Computed values

Compound & Space group & Case & Functional & Remark & Result \\
\hline
SrHOCl & P6$_{3}$mc & (11-20)-oriented surface, 4.1 Å thick film & r2SCAN+D4 & - & ionization energy 6.51 eV \\
Sc$_{4}$YMgSe$_{8}$ & R3m & - & MS-B86bl & - & density of states within about 0.4 eV of the Fermi level 0.511 states/eV per atom \\
CuAu-ordered InCuS$_{2}$ & - & - & LDA & - & calculated gap between filled and empty levels 0.000 eV \\
WPd12 & Im-3 & (001) surface, 11.0 Å film & HSEsol & doubtful: it includes the strain energy of another functional's geometry & surface energy 1.90 J/m2 \\
AgMn2AsTe4 & I-42m, No. 121 & - & optB86b-vdW & not the ground state & net moment 1.21 μB/atom \\
Co$_{5}$RhRu$_{2}$ & P3m1 & Ni$_\text{Co}$ (next to 12 Co), 20% Ni-doped & HSE06 & - & density of states within about 0.4 eV of the Fermi level 0.509 states/eV per atom; spin polarisation near the Fermi level -27.96 %; net spin moment of the cell 11.7 μB; largest spin moment on one atom 2.256 μB \\
PdLi$_{2}$Br$_{6}$ & P-31m & V$_\text{Li}^{0}$, 27-atom supercell & r2SCAN+rVV10 & - & calculated widest gap near the Fermi level 1.050 eV; calculated gap between filled and empty levels 0.000 eV \\
PtTe$_{5}$ & P2/m & (100)-oriented surface, 20.4 Å thick film & PBEsol & - & surface energy 0.30 J/m2 \\
Rh$_{3}$BaGe$_{2}$ & P6/mmm & - & PET-OMAD-S (machine-learned potential) & - & shear modulus (Hill average) 66.04 GPa; Young's modulus (Hill average) 169.9 GPa; elastic constant C11 200.1 GPa; elastic constant C12 63.36 GPa; elastic constant C13 112.8 GPa; elastic constant C33 242.9 GPa \\
ilmenite-type ZnGeO3 & R-3 & Co substituting for Zn, 12.5% Co & PBEsol+DMFT & - & largest lasting moment of a d shell in the paramagnet 2.882 μB; largest instantaneous moment of a d shell 2.904 μB \\
GaZn$_{3}$Ca & I4mm & Li$_\text{Ga}$, 1 out of 5 & SOGGA & - & density of states within about 0.4 eV of the Fermi level 0.432 states/eV per atom \\
Zr$_{2}$Ge$_{3}$SiN$_{8}$ & Imm2 & V$_\text{Ge}^{0}$ (4-fold site), 28-atom supercell, elemental reference states & r2SCAN & doubtful: the cell, or its vacuum, may be too small for this result & defect formation energy 6.70 eV \\
RuNb$_{2}$Te$_{4}$ & C2/m & (110)-oriented surface, 10.6 Å thick film & HISS & doubtful: it includes the strain energy of another functional's geometry & surface energy 0.67 J/m2 \\
Co$_{2}$La$_{5}$Te & Fmmm & Al$_\text{Co}$, 1 out of 8 & PBEsol & - & lattice constant a 11.13 Å; lattice constant b 11.23 Å; lattice constant c 13.74 Å; mean distance from the doped site to its 9 nearest neighbours 3.128 Å; change in volume per atom 2.371 % \\
IrAl6Si2 & P-62m & (10-10) surface, 5.8 Å film & r2SCAN+SOC & - & calculated band gap 0.00 eV \\
Sn$_{2}$VTiS$_{8}$ & P2/m & 2D form, layer number N = 1 & HSE06+D3(BJ) & doubtful & calculated band gap 0.86 eV \\
CoBa$_{2}$B$_{2}$O$_{6}$ & C2/m & (100)-oriented surface, 8.3 Å thick film & PBEsol & not the ground state & ionization energy 2.60 eV \\
ScOCl & Pmmn & 2D form, 2L & HSE06+D3 & doubtful & hole mass (harmonic mean over directions) 0.748 m_e \\
MnTe2 & P-3m1 & Al substituting for Mn, 1 in 9 & HSE06 & - & density of states within about 0.4 eV of the Fermi level 0.343 states/eV per atom; spin polarisation near the Fermi level 56.54 %; net spin moment of the cell 24.34 μB; largest spin moment on one atom 4.066 μB \\
Bi$_{3}$SbSe$_{3}$Te$_{3}$ & Cm & As$_\text{Bi}$ (site 1 of 3), 1 out of 12 & LDA & doubtful: it includes the strain energy of another functional's geometry & substitution energy 0.65 eV \\
Al$_{11}$ZnTi$_{4}$ & P4mm & - & rSCAN & - & density of states within about 0.4 eV of the Fermi level 0.339 states/eV per atom \\
MnGeCl4 & C2/m & neutral Cu interstitial, 36-atom cell, from the pure elements & MACE-MPA-0 (machine-learned potential) & doubtful: it includes the strain energy of another functional's geometry & defect formation energy 1.79 eV \\
Cs2GeSe4 & P-1 & neutral Cs vacancy (site 1 of 2), 28-atom cell & r2SCAN & - & mean outward shift of the defect site's first shell of neighbours 0.033 Å; largest shift of a host atom 0.201 Å \\
RhCoNb$_{6}$ & Pm-3 & - & LDA (VWN) & - & density of states within about 0.4 eV of the Fermi level 0.998 states/eV per atom \\